Computed values

r²SCAN gives YSb5O14 (P2_1) a bulk modulus of 149 GPa.
an optimally tuned hybrid (PBE-based, with a spin-orbit correction) gives monoclinic copper germanium sulfide a calculated direct–fundamental bandgap difference (optimally tuned hybrid functional) of 0.00 eV.
r²SCAN+rVV10 predicts that the Tl3ScIn2Se6(110) surface (I4/mcm) has a γ_surf of 0.3 J m-2.
r²SCAN predicts that SrBe4O5 (P321) has a volumetric mass density of 3.49 g/cm³, a formation energy with respect to competing phases of 33 meV/atom and a cohesive energy Ec of 6.07 eV/atom.
r²SCAN gives alpha-silicon nitride a ΔHf of -1.3 eV/atom. Experiment gives it a formation enthalpy of -850.9 kJ/mol (α).
r²SCAN predicts that SrMo2O7 (P-1) has a volumetric mass density of 4.63 g/cm³, a formation energy with respect to competing phases of 38 meV/atom and a cohesive energy Ec of 5.75 eV/atom.
r²SCAN+rVV10 predicts that BiSbTe3 (P3m1) has a bulk modulus of 29 GPa.
HSE06+D3 gives LiLaCu2Se3 (Pnma) a calculated min. direct gap of 1.80 eV, a calculated Eg (with SOC) of 1.70 eV, a volumetric mass density of 6.39 g/cm³ and a formation energy with respect to competing phases of 71 meV/atom.